DFT results

compound & symmetry & system & functional & remark & shear strain (engineering) at peak stress [%] \\
\hline
TiAl & P4/mmm & L10 structure, in shear on (110) along [1-10], other stresses relaxed & PBEsol & not checked against measurements & 22.4 \\
KTaO$_{3}$ (potassium tantalate) & Pm$\bar{3}$m & cubic perovskite structure, relaxed shear deformation along [1$\bar{1}$0] on (110) & r²SCAN & not checked against measurements; in r2SCAN an instability sets in before the peak & 28 \\